Calculated properties

TmPt2Si (Pnma)
functional: r²SCAN
critical temperature Tc (Coulomb pseudopotential μ* = 0.10, 4f moments excluded): 0.60 K
critical temperature Tc (Coulomb pseudopotential μ* = 0.16, 4f moments excluded): 0.11 K

HoPtAl (Pnma)
functional: r²SCAN
critical temperature Tc (Coulomb pseudopotential μ* = 0.10, 4f moments excluded): 0.29 K
critical temperature Tc (Coulomb pseudopotential μ* = 0.16, 4f moments excluded): 0.00 K

Dy5Ni2Sb (I4/mcm)
functional: r²SCAN
critical temperature Tc (Coulomb pseudopotential μ* = 0.10, 4f moments excluded): 2.5 K
critical temperature Tc (Coulomb pseudopotential μ* = 0.16, 4f moments excluded): 1.3 K

hexagonal PrAuIn (P6̄2m, no. 189)
functional: r²SCAN
critical temperature Tc (Coulomb pseudopotential μ* = 0.10, 4f moments excluded): 0.19 K
critical temperature Tc (Coulomb pseudopotential μ* = 0.16, 4f moments excluded): 0.00 K

trigonal TbAl₂Ge₂ (P3̄m1, no. 164)
functional: r²SCAN
critical temperature Tc (Coulomb pseudopotential μ* = 0.10, 4f moments excluded): 0.13 K
critical temperature Tc (Coulomb pseudopotential μ* = 0.16, 4f moments excluded): 0.00 K

ErRh2Si2 (I4/mmm)
functional: r²SCAN
critical temperature Tc (Coulomb pseudopotential μ* = 0.10, 4f moments excluded): 0.30 K
critical temperature Tc (Coulomb pseudopotential μ* = 0.16, 4f moments excluded): 0.00 K

hexagonal HoRu₃B₂ (P6/mmm, no. 191)
functional: r²SCAN
critical temperature Tc (Coulomb pseudopotential μ* = 0.10, 4f moments excluded): 5.0 K
critical temperature Tc (Coulomb pseudopotential μ* = 0.16, 4f moments excluded): 2.6 K